Boltzmann transport with scattering in proportion to the density of states (r2SCAN's bands fitted to HSE06's, with spin-orbit coupling) run on Cs4Au3Cl (I4/mmm) finished: n-type Seebeck coefficient S (n = 10²¹ cm⁻³, T = 600 K, τ⁻¹ ∝ DOS) = 11 μV/K, thermopower at 600 K for hole doping of 10²¹ cm⁻³ in the DOS scattering model = 44 μV/K
Boltzmann transport with scattering in proportion to the density of states (r2SCAN's bands fitted to HSE06's, with spin-orbit coupling) run on Ca2AgTaO6 (P21/m, no. 11) finished: n-type Seebeck coefficient S (n = 10²¹ cm⁻³, T = 600 K, τ⁻¹ ∝ DOS) = -77 μV/K, thermopower at 600 K for hole doping of 10²¹ cm⁻³ in the DOS scattering model = 130 μV/K
Boltzmann transport with scattering in proportion to the density of states (r2SCAN's bands fitted to HSE06's, with spin-orbit coupling) run on KHf2SbSe6 (P-31m, no. 162), temperature: 600, bands: hse06, doping: 21 finished: n-type Seebeck coefficient S (n = 10²¹ cm⁻³, T = 600 K, τ⁻¹ ∝ DOS) = -126 μV/K, thermopower at 600 K for hole doping of 10²¹ cm⁻³ in the DOS scattering model = 119 μV/K
Boltzmann transport with scattering in proportion to the density of states (r2SCAN's bands fitted to HSE06's, with spin-orbit coupling) run on CsScTe2 (R-3m, no. 166), temperature: 600, bands: hse06, doping: 21 finished: n-type Seebeck coefficient S (n = 10²¹ cm⁻³, T = 600 K, τ⁻¹ ∝ DOS) = -41 μV/K
Boltzmann transport with scattering in proportion to the density of states (r2SCAN's bands fitted to HSE06's, with spin-orbit coupling) run on RhPTe (P213, no. 198), temperature: 600, bands: hse06, doping: 21 finished: n-type Seebeck coefficient S (n = 10²¹ cm⁻³, T = 600 K, τ⁻¹ ∝ DOS) = -129 μV/K, thermopower at 600 K for hole doping of 10²¹ cm⁻³ in the DOS scattering model = 23 μV/K
Boltzmann transport with scattering in proportion to the density of states (r2SCAN's bands fitted to HSE06's, with spin-orbit coupling) run on HfO2 (R-3, no. 148), temperature: 600, bands: hse06, doping: 21 finished: n-type Seebeck coefficient S (n = 10²¹ cm⁻³, T = 600 K, τ⁻¹ ∝ DOS) = -243 μV/K, thermopower at 600 K for hole doping of 10²¹ cm⁻³ in the DOS scattering model = 204 μV/K
Boltzmann transport with scattering in proportion to the density of states (r2SCAN's bands fitted to HSE06's, with spin-orbit coupling) run on K2Sb4S7 (C2/c, no. 15) finished: n-type Seebeck coefficient S (n = 10²¹ cm⁻³, T = 600 K, τ⁻¹ ∝ DOS) = -10 μV/K, thermopower at 600 K for hole doping of 10²¹ cm⁻³ in the DOS scattering model = 109 μV/K
Boltzmann transport with scattering in proportion to the density of states (r2SCAN's bands fitted to HSE06's, with spin-orbit coupling) run on Cs2Te2 (Pbam), temperature: 600, bands: hse06, doping: 21 finished: n-type Seebeck coefficient S (n = 10²¹ cm⁻³, T = 600 K, τ⁻¹ ∝ DOS) = -67 μV/K, thermopower at 600 K for hole doping of 10²¹ cm⁻³ in the DOS scattering model = 29 μV/K
scattering in proportion to the density of states in r2SCAN with spin-orbit coupling run on pyrite-type PtP2, temperature: 600, doping: 21 finished: n-type Seebeck coefficient S (n = 10²¹ cm⁻³, T = 600 K, τ⁻¹ ∝ DOS) = -4 μV/K, thermopower at 600 K for hole doping of 10²¹ cm⁻³ in the DOS scattering model = 37 μV/K
Boltzmann transport with scattering in proportion to the density of states (r2SCAN's bands fitted to HSE06's, with spin-orbit coupling) run on TiTa2SbTe6 (Fmm2, no. 42), temperature: 600, bands: hse06, doping: 21 finished: n-type Seebeck coefficient S (n = 10²¹ cm⁻³, T = 600 K, τ⁻¹ ∝ DOS) = -33 μV/K, thermopower at 600 K for hole doping of 10²¹ cm⁻³ in the DOS scattering model = 61 μV/K
scattering in proportion to the density of states in r2SCAN with spin-orbit coupling run on Ca2FePdH6 (Fm-3m, no. 225), temperature: 600, doping: 21 finished: n-type Seebeck coefficient S (n = 10²¹ cm⁻³, T = 600 K, τ⁻¹ ∝ DOS) = -86 μV/K, thermopower at 600 K for hole doping of 10²¹ cm⁻³ in the DOS scattering model = 176 μV/K
Boltzmann transport with scattering in proportion to the density of states (r2SCAN's bands fitted to HSE06's, with spin-orbit coupling) run on LiCuSc2O2Se2 (P-4m2, no. 115), temperature: 600, bands: hse06, doping: 21 finished: n-type Seebeck coefficient S (n = 10²¹ cm⁻³, T = 600 K, τ⁻¹ ∝ DOS) = -120 μV/K, thermopower at 600 K for hole doping of 10²¹ cm⁻³ in the DOS scattering model = 120 μV/K
Boltzmann transport with scattering in proportion to the density of states (r2SCAN's bands fitted to HSE06's, without spin-orbit coupling) run on pyrite-type MgTe2, temperature: 600, bands: hse06, doping: 21 finished: n-type Seebeck coefficient S (n = 10²¹ cm⁻³, T = 600 K, τ⁻¹ ∝ DOS) = -35 μV/K, thermopower at 600 K for hole doping of 10²¹ cm⁻³ in the DOS scattering model = 74 μV/K
Boltzmann transport with scattering in proportion to the density of states (r2SCAN's bands fitted to HSE06's, with spin-orbit coupling) run on BaSrO2 (R-3m, no. 166), temperature: 600, bands: hse06, doping: 21 finished: n-type Seebeck coefficient S (n = 10²¹ cm⁻³, T = 600 K, τ⁻¹ ∝ DOS) = -46 μV/K, thermopower at 600 K for hole doping of 10²¹ cm⁻³ in the DOS scattering model = 177 μV/K
Boltzmann transport with scattering in proportion to the density of states (r2SCAN's bands fitted to HSE06's, with spin-orbit coupling) run on CaC2 (Pa-3, no. 205), temperature: 600, bands: hse06, doping: 21 finished: n-type Seebeck coefficient S (n = 10²¹ cm⁻³, T = 600 K, τ⁻¹ ∝ DOS) = -51 μV/K, thermopower at 600 K for hole doping of 10²¹ cm⁻³ in the DOS scattering model = 225 μV/K